DFT results

When Ca2PtZn (P21/m) is calculated with r2SCAN, the small-sphere absorption in water over the 400–700 nm range is 31 μm²/μm³ and the small-sphere absorption in water over the 700–1350 nm range is 8.0 μm²/μm³. When La6Si2AsI3 (C2/m) is calculated with r²SCAN+rVV10, the small-sphere absorption in water over the 400–700 nm range is 12 μm²/μm³ and the small-sphere absorption in water over the 700–1350 nm range is 15 μm²/μm³. We ran r2SCAN on YMnFe4 (F-43m) and found that its small-sphere absorption in water over the 400–700 nm range is 16 μm²/μm³ and its small-sphere absorption in water over the 700–1350 nm range is 4.5 μm²/μm³. We ran r²SCAN+rVV10 on Ca5Sb3 (P63/mcm) and found that its small-sphere absorption in water over the 400–700 nm range is 8.2 μm²/μm³ and its small-sphere absorption in water over the 700–1350 nm range is 2.1 μm²/μm³.